{"compound": "ordered AgGaSe1.5S0.5", "space_group": "C2, monoclinic", "system": "(001)-oriented surface", "method": "r²SCAN", "surface energy γ [J/m2]": 0.39}
{"compound": "Ba3Pt2Zn2As4", "space_group": "P-3m1", "system": "(01-12) surface", "method": "r²SCAN", "surface energy γ [J/m2]": 0.59}
{"compound": "silver copper aluminum selenide (AgCuAl2Se4)", "space_group": "I-42m, tetragonal", "system": "(105)-oriented surface", "method": "r²SCAN", "surface energy γ [J/m2]": 0.44}
{"compound": "G-phase Zr6Co16Ge7", "system": "(110)-oriented surface", "method": "r²SCAN", "surface energy γ [J/m2]": 2.08}
{"compound": "Pr2O2(CO3)", "space_group": "Fmm2, orthorhombic", "system": "(131)-oriented surface", "method": "r²SCAN", "surface energy γ [J/m2]": 0.76}
{"compound": "calcium cadmium telluride (Ca3CdTe4)", "space_group": "P-43m, cubic", "system": "(331)-oriented surface", "method": "r²SCAN", "surface energy γ [J/m2]": 0.42}
{"compound": "lanthanum titanium oxynitride", "space_group": "I212121, orthorhombic", "system": "(100)-oriented surface", "method": "r²SCAN", "surface energy γ [J/m2]": 1.44}
{"compound": "LaNb2Ge2", "space_group": "I4/mmm", "system": "(105) surface", "method": "r²SCAN", "surface energy γ [J/m2]": 1.64}
{"compound": "lanthanum iron sulfide (La2Fe2S5)", "space_group": "Cmc21, orthorhombic", "system": "(061)-oriented surface", "method": "r²SCAN", "remark": "may be polar", "surface energy γ [J/m2]": 0.67}
{"compound": "palladium phosphide sulfide", "space_group": "Pbcn, orthorhombic", "system": "(100)-oriented surface", "method": "r²SCAN+rVV10", "surface energy γ [J/m2]": 0.24}
{"compound": "Ba3IrO7", "space_group": "P4/mbm", "system": "(201) surface", "method": "r²SCAN", "surface energy γ [J/m2]": 0.55}
{"compound": "monoclinic strontium metaniobate", "system": "(10-1)-oriented surface", "method": "r²SCAN", "surface energy γ [J/m2]": 1.02}
{"compound": "titanium vanadium carbide (TiV2C2)", "space_group": "R-3m, rhombohedral", "system": "(01-15)-oriented surface", "method": "r²SCAN", "surface energy γ [J/m2]": 2.26}
{"compound": "palladium tin selenide (PdSnSe2)", "space_group": "Pmn21, orthorhombic", "system": "(010)-oriented surface", "method": "r²SCAN+rVV10", "surface energy γ [J/m2]": 0.53}
{"compound": "potassium orthonitrate", "space_group": "Pnma, orthorhombic", "system": "(210)-oriented surface", "method": "r²SCAN", "surface energy γ [J/m2]": 0.38}
{"compound": "Ta3GeC2", "space_group": "P63/mmc, hexagonal", "system": "(0001)-oriented surface", "method": "r²SCAN", "surface energy γ [J/m2]": 1.86}
{"compound": "uranium cobalt germanide (UCo2Ge2)", "space_group": "I4/mmm, tetragonal", "system": "(103)-oriented surface", "method": "r²SCAN", "surface energy γ [J/m2]": 1.36}
{"compound": "Cr5Se6S2", "space_group": "P-3m1, trigonal", "system": "(01-11)-oriented surface", "method": "r²SCAN", "surface energy γ [J/m2]": 0.59}
{"compound": "MnPt6Cu", "space_group": "Fm-3m", "system": "(211) surface", "method": "r²SCAN", "surface energy γ [J/m2]": 1.98}
{"compound": "SrNi5As3", "space_group": "Cmcm", "system": "(130) surface, no spin", "method": "r²SCAN", "surface energy γ [J/m2]": 1.16}
{"compound": "ordered CdSnAs1.5P0.5", "space_group": "C2, monoclinic", "system": "(11-1)-oriented surface", "method": "r²SCAN", "surface energy γ [J/m2]": 0.59}
{"compound": "titanium niobium carbide (Ti2NbC)", "space_group": "C2/m, monoclinic", "system": "(201)-oriented surface", "method": "r²SCAN", "remark": "perhaps lowered by a distortion", "surface energy γ [J/m2]": 2.04}
{"compound": "Sc2SiSe", "space_group": "Cmcm, orthorhombic", "system": "(010)-oriented surface", "method": "r²SCAN+rVV10", "surface energy γ [J/m2]": 0.49}
{"compound": "CsSrSiO3(OH)", "space_group": "P21, monoclinic", "system": "(10-1)-oriented surface", "method": "r²SCAN", "surface energy γ [J/m2]": 0.50}
{"compound": "Li2BaMg(PO4)2", "space_group": "P-3, trigonal", "system": "(10-11)-oriented surface", "method": "r²SCAN", "surface energy γ [J/m2]": 0.84}
{"compound": "yttrium gold oxide (Y3AuO)", "space_group": "Pnma, orthorhombic", "system": "(101)-oriented surface", "method": "r²SCAN+rVV10", "surface energy γ [J/m2]": 1.48}
{"compound": "copper mercury telluride (CuHg2Te3)", "space_group": "Imm2, orthorhombic", "system": "(130)-oriented surface", "method": "r²SCAN+rVV10", "surface energy γ [J/m2]": 0.36}
{"compound": "K4CdAs2", "space_group": "R-3m", "system": "(0001) surface", "method": "r²SCAN", "surface energy γ [J/m2]": 0.17}
{"compound": "Ni3Sn2 intermetallic", "space_group": "Pnma, orthorhombic", "system": "(102)-oriented surface, no spin", "method": "r²SCAN", "surface energy γ [J/m2]": 1.44}
{"compound": "manganese fluoride (Mn7F16)", "space_group": "R-3, rhombohedral", "system": "(11-23)-oriented surface", "method": "r²SCAN", "surface energy γ [J/m2]": 0.41}
{"compound": "V2SnC MAX phase", "space_group": "P63/mmc, hexagonal", "system": "(0001)-oriented surface", "method": "r²SCAN", "surface energy γ [J/m2]": 1.51}
{"compound": "ordered AlSb0.5As0.5", "space_group": "P-4m2, tetragonal", "system": "(100)-oriented surface", "method": "r²SCAN", "surface energy γ [J/m2]": 0.70}